Simulation summary

| Crystal | Symmetry | Method | N(E) within ~0.4 eV of E_F [states/eV per atom] | Near-E_F spin polarization [%] | Largest atomic spin magnetic moment [μ_B] |
|---|---|---|---|---|---|
| Cr3NiSb4 | P-3m1 | r2SCAN+rVV10 | 0.424 | 24.52 | 3.398 |